First-principles data

With MACE-MPA-0 (machine-learned potential), we obtain for Ru2LaScO6 (C2/m) a shear modulus (Hill average) of 58.99 GPa, a Young's modulus (Hill average) of 158.9 GPa, a Poisson's ratio (Hill average) of 0.347, a longitudinal speed of sound in a polycrystal of 6.222 km/s, a transverse speed of sound in a polycrystal of 3.013 km/s and an elastic Debye temperature of 436.5 K.
With PET-OMat-S+D3(BJ) (machine-learned potential), we obtain for GaNaSe2 (Ibam) a shear modulus (Hill average) of 15.83 GPa, a Young's modulus (Hill average) of 40.92 GPa and a Poisson's ratio (Hill average) of 0.293.
Calculations on ordered Hg0.6Zn0.4Se (Cm) with PET-MAD-S 1.6 (machine-learned potential) yield a shear modulus (Hill average) of 18.34 GPa, a Young's modulus (Hill average) of 49.19 GPa, a Poisson's ratio (Hill average) of 0.341, a longitudinal speed of sound in a polycrystal of 3.289 km/s, a transverse speed of sound in a polycrystal of 1.617 km/s and an elastic Debye temperature of 180.9 K.
Calculations on ordered PbSe0.8Te0.2 (P-6m2) with PET-OMat-S (machine-learned potential) yield a shear modulus (Hill average) of 7.63 GPa, a Young's modulus (Hill average) of 21.38 GPa, an energy relative to the P3m1 order of 0.817 meV/atom and a Poisson's ratio (Hill average) of 0.401.
With N12, we obtain for Rb3CoH6 (Fm-3m) a shear modulus (Hill average) of 13.53 GPa, a Young's modulus (Hill average) of 33.80 GPa, an elastic constant C11 of 43.59 GPa, an elastic constant C12 of 11.80 GPa and an elastic constant C44 of 12.16 GPa.
With PET-MAD-S 1.6 (machine-learned potential), we obtain for Nb3V2W3 (Immm) a shear modulus (Hill average) of 56.78 GPa, a Young's modulus (Hill average) of 152.6 GPa, a Poisson's ratio (Hill average) of 0.344, a longitudinal speed of sound in a polycrystal of 4.479 km/s, a transverse speed of sound in a polycrystal of 2.185 km/s and an elastic Debye temperature of 288.4 K.
With PET-OMat-S (machine-learned potential), we obtain for LiCo2Zr2 (Immm) a shear modulus (Hill average) of 18.17 GPa, a Young's modulus (Hill average) of 51.60 GPa, a Poisson's ratio (Hill average) of 0.420, a longitudinal speed of sound in a polycrystal of 4.506 km/s, a transverse speed of sound in a polycrystal of 1.673 km/s and an elastic Debye temperature of 225.7 K.
With PET-OMat-S (machine-learned potential), we obtain for Pd3Mn7 (C2/m) a shear modulus (Hill average) of 47.38 GPa, a Young's modulus (Hill average) of 121.6 GPa, a Poisson's ratio (Hill average) of 0.283, a longitudinal speed of sound in a polycrystal of 4.421 km/s, a transverse speed of sound in a polycrystal of 2.430 km/s and an elastic Debye temperature of 330.2 K.